DFT results

formula, case, theory, remark, core-level Al 2p3/2 binding-energy shift (relative to the substrate's own line) [eV]
amorphous Al₂O₃ bearing 7.2 OH groups per square nanometer, "surface Al atom (bonded to 5 O, and to N of the adsorbate; 1.8 Å below the adsorbate-free surface's top heavy atom) beside intact adsorbed HNEt2, θ = 0.90 nm⁻²", HSE06 ΔSCF on r2SCAN+rVV10 geometries, "one small patch, and a learned potential made the glass; the surface is metastable, as it has a lower form", 0.61